- monoclinic ZrO2, Cr_Zr, charge -1, spin 3/2, about C1 symmetry, nucleus: Cr with 6 O at 1.93 to 2.23 Å, part of the defect and with the most spin: PBEsol on HSE06 geometries (remark: not checked against measurements) ⁵³Cr quadrupole coupling constant 6.15 MHz